Calculated properties

[r²SCAN+U] La2NpO4S (#123): shear modulus = 28 GPa, elastic modulus (E) = 78 GPa